crystal & space group & theory & result \\
\hline
strontium actinium protactinium nitride (Sr₂AcPaN₄) & P2/m, #10 & r²SCAN & 5f orbital population per Pa atom (occupied states) 1.5; barycentre of the filled part of the Pa 5f band referenced to the valence band edge Ev -1.26 eV; 2p orbital population per N atom (occupied states) 4.1; barycentre of the filled part of the N 2p band referenced to the valence band edge Ev -1.55 eV \\
titanium bismuth arsenide (Ti₆Bi₂As) & P6̄2m, #189 & r²SCAN & 4s orbital population per As atom (occupied states) 1.5; EF-referenced center of mass of the occupied As 4s partial DOS -12.44 eV; 4p orbital population per As atom (occupied states) 3.8; EF-referenced center of mass of the occupied As 4p partial DOS -4.64 eV \\
chromium manganese tin nitride (CrMn₂SnN) & P4/mmm, #123 & r²SCAN & 5p orbital population per Sn atom (occupied states) 3.3; EF-referenced center of mass of the occupied Sn 5p partial DOS -3.55 eV; 2p orbital population per N atom (occupied states) 4.4; EF-referenced center of mass of the occupied N 2p partial DOS -5.70 eV \\
nickel aluminum germanide (NiAlGe) & P4/nmm, #129 & r²SCAN & 4p orbital population per Ge atom (occupied states) 3.0; EF-referenced center of mass of the occupied Ge 4p partial DOS -4.09 eV \\
intermetallic MgHfAu₆ & C2/m, #12 & r²SCAN & 5d orbital population per Hf atom (occupied states) 3.2; EF-referenced center of mass of the occupied Hf 5d partial DOS -3.38 eV; 5d orbital population per Au atom (occupied states) 9.7; EF-referenced center of mass of the occupied Au 5d partial DOS -4.96 eV \\
intermetallic CePdGa & Pnma, #62 & r²SCAN & 4s orbital population per Ga atom (occupied states) 1.2; EF-referenced center of mass of the occupied Ga 4s partial DOS -6.36 eV; 4p orbital population per Ga atom (occupied states) 2.0; EF-referenced center of mass of the occupied Ga 4p partial DOS -2.25 eV \\
scandium gold arsenide (Sc₂AuAs) & Cmcm, #63 & r²SCAN & 3d orbital population per Sc atom (occupied states) 1.8; EF-referenced center of mass of the occupied Sc 3d partial DOS -2.30 eV; 5d orbital population per Au atom (occupied states) 9.6; EF-referenced center of mass of the occupied Au 5d partial DOS -5.13 eV; 4s orbital population per As atom (occupied states) 1.6; EF-referenced center of mass of the occupied As 4s partial DOS -10.93 eV \\
intermetallic Y₅ScRu₆ & Immm, #71 & r²SCAN & 4d orbital population per Y atom (occupied states) 2.1; EF-referenced center of mass of the occupied Y 4d partial DOS -1.83 eV; 3d orbital population per Sc atom (occupied states) 1.7; EF-referenced center of mass of the occupied Sc 3d partial DOS -1.58 eV; 4d orbital population per Ru atom (occupied states) 7.5; EF-referenced center of mass of the occupied Ru 4d partial DOS -1.43 eV \\
rubidium indium neptunium chloride (RbIn₂NpCl₆) & R3, #146 & r²SCAN+U & 4p orbital population per Rb atom (occupied states) 6.0; barycentre of the filled part of the Rb 4p band referenced to the valence band edge Ev -10.46 eV; 5s orbital population per In atom (occupied states) 1.9; barycentre of the filled part of the In 5s band referenced to the valence band edge Ev -2.56 eV; 5p orbital population per In atom (occupied states) 0.7; 6d orbital population per Np atom (occupied states) 1.6 \\
potassium copper fluoride (K₂CuF₅) & P4/mmm, #123 & r²SCAN & 3p orbital population per K atom (occupied states) 6.0; barycentre of the filled part of the K 3p band referenced to the valence band edge Ev -10.15 eV; 3d orbital population per Cu atom (occupied states) 8.7; barycentre of the filled part of the Cu 3d band referenced to the valence band edge Ev -3.42 eV; 2p orbital population per F atom (occupied states) 5.7; barycentre of the filled part of the F 2p band referenced to the valence band edge Ev -2.02 eV \\
C8H16HgMnN12S8 & I-4 & r²SCAN+rVV10 & 2p orbital population per N atom (occupied states) 4.0; barycentre of the filled part of the N 2p band referenced to the valence band edge Ev -5.53 eV; 1s orbital population per H atom (occupied states) 0.5; barycentre of the filled part of the H 1s band referenced to the valence band edge Ev -8.55 eV; 3p orbital population per S atom (occupied states) 4.4; barycentre of the filled part of the S 3p band referenced to the valence band edge Ev -2.21 eV \\
Na₃YSb₂Te₆ & C2/m, #12 & r²SCAN+rVV10 & 5p orbital population per Te atom (occupied states) 4.7; barycentre of the filled part of the Te 5p band referenced to the valence band edge Ev -2.03 eV \\
intermetallic YPt₈ & I4/mmm, #139 & r²SCAN & 4d orbital population per Y atom (occupied states) 2.2; EF-referenced center of mass of the occupied Y 4d partial DOS -3.45 eV; 5d orbital population per Pt atom (occupied states) 9.0; EF-referenced center of mass of the occupied Pt 5d partial DOS -3.15 eV \\
lanthanum copper iodide (LaCuI) & P3̄m1, #164 & r²SCAN+rVV10 & 5p orbital population per I atom (occupied states) 5.2; EF-referenced center of mass of the occupied I 5p partial DOS -3.64 eV \\
YSAG (Y₃Sc₂Al₃O₁₂) & - & r²SCAN & 2p orbital population per O atom (occupied states) 5.1; barycentre of the filled part of the O 2p band referenced to the valence band edge Ev -1.80 eV \\
lanthanum rhodium phosphide (La₄Rh₇P₆) & Im3̄m, #229 & r²SCAN & 3p orbital population per P atom (occupied states) 3.5; EF-referenced center of mass of the occupied P 3p partial DOS -4.27 eV \\
Ni2RhPt5 & Pbam & r²SCAN & 3d orbital population per Ni atom (occupied states) 8.7; EF-referenced center of mass of the occupied Ni 3d partial DOS -2.13 eV; 4d orbital population per Rh atom (occupied states) 8.2; EF-referenced center of mass of the occupied Rh 4d partial DOS -2.82 eV; 5d orbital population per Pt atom (occupied states) 8.9; EF-referenced center of mass of the occupied Pt 5d partial DOS -3.71 eV \\
Ag₂IF·H₂O & P2₁, #4 & r²SCAN+rVV10 & 4d orbital population per Ag atom (occupied states) 9.9; barycentre of the filled part of the Ag 4d band referenced to the valence band edge Ev -2.65 eV; 2p orbital population per O atom (occupied states) 5.1; barycentre of the filled part of the O 2p band referenced to the valence band edge Ev -4.98 eV; 1s orbital population per H atom (occupied states) 0.3; barycentre of the filled part of the H 1s band referenced to the valence band edge Ev -7.97 eV \\
Li6CoBr6Cl2 & R-3m & r²SCAN+U & 3d orbital population per Co atom (occupied states) 7.3; barycentre of the filled part of the Co 3d band referenced to the valence band edge Ev -3.28 eV; 4p orbital population per Br atom (occupied states) 5.7; barycentre of the filled part of the Br 4p band referenced to the valence band edge Ev -1.80 eV; 3p orbital population per Cl atom (occupied states) 5.8; barycentre of the filled part of the Cl 3p band referenced to the valence band edge Ev -1.94 eV \\
NbRuPtGa & I-4m2 & r²SCAN & 4s orbital population per Ga atom (occupied states) 1.1; EF-referenced center of mass of the occupied Ga 4s partial DOS -7.79 eV; 4p orbital population per Ga atom (occupied states) 2.3; EF-referenced center of mass of the occupied Ga 4p partial DOS -4.11 eV \\
molybdenum nickel carbide (Mo₆Ni₆C) & Fd3̄m, #227 & r²SCAN & 4d orbital population per Mo atom (occupied states) 5.2; EF-referenced center of mass of the occupied Mo 4d partial DOS -2.89 eV; 3d orbital population per Ni atom (occupied states) 8.8; EF-referenced center of mass of the occupied Ni 3d partial DOS -2.38 eV; 2p orbital population per C atom (occupied states) 3.2; EF-referenced center of mass of the occupied C 2p partial DOS -4.84 eV \\
cobalt aluminum germanide (Co₄AlGe₃) & R3, #146 & r²SCAN & 3d orbital population per Co atom (occupied states) 8.0; EF-referenced center of mass of the occupied Co 3d partial DOS -2.35 eV; 3p orbital population per Al atom (occupied states) 2.3; EF-referenced center of mass of the occupied Al 3p partial DOS -5.03 eV; 4s orbital population per Ge atom (occupied states) 1.4; EF-referenced center of mass of the occupied Ge 4s partial DOS -9.72 eV \\
CsKSnSe₂S & C2/m, #12 & r²SCAN+rVV10 & 5p orbital population per Cs atom (occupied states) 6.0; barycentre of the filled part of the Cs 5p band referenced to the valence band edge Ev -7.60 eV; 3p orbital population per K atom (occupied states) 6.0; barycentre of the filled part of the K 3p band referenced to the valence band edge Ev -13.05 eV; 5s orbital population per Sn atom (occupied states) 1.2; barycentre of the filled part of the Sn 5s band referenced to the valence band edge Ev -7.76 eV \\
La2Ir7 & P63/mmc & r²SCAN & 5d orbital population per La atom (occupied states) 2.2; EF-referenced center of mass of the occupied La 5d partial DOS -2.92 eV; 4f orbital population per La atom (occupied states) 0.2; EF-referenced center of mass of the occupied La 4f partial DOS -1.83 eV; 5d orbital population per Ir atom (occupied states) 7.9; EF-referenced center of mass of the occupied Ir 5d partial DOS -2.94 eV \\